- clean Mo(110) surface, reaction SiMe(NMe2)3 → C7H20N3Si* + H* (by C-H scission; SiMe(NMe2)3 = tris(dimethylamino)(methyl)silane), A = 1.12 nm² per cell: RPBE//r²SCAN+rVV10 (remark: not checked against measurements) reaction energy from the separated reactants to the adsorbed products, with the surface annealed 0.16 eV
- (0001)-oriented Ru surface carrying 25% of a monolayer of O in hcp hollows with 2×2 ordering, reaction SiH3(NiPr2) → SiH3* + NiPr2* (dissociative adsorption), A = 1.01 nm² per surface cell: rev-vdW-DF2//r²SCAN+rVV10 (remark: not checked against measurements; other bonds change too) energy of reaction, from isolated reactants to product -0.83 eV
- the reaction NH3* → NH2* + H* on Si-terminated CoSi2(111): optB88-vdW//rev-vdW-DF2 (remark: not checked against measurements) reaction energy at infinite separation of the adsorbed species -0.32 eV
- reaction Ir(acac)3* → Ir(CH3C(O)CC(CH3)O)(acac)2* + H* on Ir(111) precovered with 23.6 B per nm², 1.61 nm² cell, acac: acetylacetonate: r²SCAN+rVV10//rev-vdW-DF2 (remark: this method puts whole depositions too far uphill; the surface itself rearranges; the layer rearranges into a higher form than its reference, and a lower one may exist; the search may have missed a lower arrangement of the layer) reaction energy at infinite separation of the adsorbed species -3.23 eV
- α-cristobalite SiO2(101) with single silanols (one OH per surface Si) at 4.9 per nm², reaction Y-O-H* + Hf(NMe2)4 → Y-O-Hf(NMe2)3* + HNMe2 (next cycle's ligand exchange; following O-H* + YCp3 → O-Y(C5H5)2* + CpH and then O-Y(C5H5)2* + H2O → O-Y(C5H5)(OH)* + CpH and then O-Y(C5H5)(OH)* + H2O → O-Y(OH)2* + CpH; the grafted Y is bonded to three O and one OH of the surface), A = 1.63 nm² per surface cell: rev-vdW-DF2//r²SCAN+rVV10 (remark: not checked against measurements; a surface group had already gained or lost an atom, unlike in the equation; other bonds change too; the reference surface relaxed to a lower form; the starting fragment isn't quite the equation's) reaction energy from separated reactants to separated products -2.72 eV
- the reaction MoH(Cp)* → MoH* + (Cp)* on Si-terminated tetragonal MoSi2(112): RPBE//rev-vdW-DF2 (remark: this method puts whole depositions too far uphill; the surface itself rearranges) reaction energy at infinite separation of the adsorbed species 1.56 eV
- surface step CCHCHC* + O* → CCHCC* + OH* on the (110) face of tungsten: r²SCAN+rVV10//rev-vdW-DF2 (remark: not checked against measurements) reaction energy at infinite separation of the adsorbed species 1.30 eV
- clean Cu(111) surface, reaction [C5H7O2]* + HfI4 → I* + [C5H7O2]HfI3* at a full inhibitor layer of acetylacetone (enol) (bound by Hacac → C5H7O2* + ½ H2; 2.7 per nm²), A = 1.48 nm² per cell: optB88-vdW//r²SCAN+rVV10 (remark: not checked against measurements; a product has no bond to the surface, and might desorb) ΔE, separated reactants → adsorbed products -3.03 eV
- bare Rh(111), reaction MoCl5 → MoCl4* + Cl*, 0.99 nm² cell: optB88-vdW//r²SCAN+rVV10 (remark: not checked against measurements; its electronic state is in doubt; r2SCAN+rVV10's magnetism here may be an artefact) reaction energy from the separated reactants to the adsorbed products, with the surface annealed -4.50 eV
- CH3Cl_ad → CH3_ad + Cl_ad on δ-Ni2Si (100) (Ni-terminated, axes b < a < c): optB88-vdW//rev-vdW-DF2 (remark: not checked against measurements) reaction energy at infinite separation of the adsorbed species -1.03 eV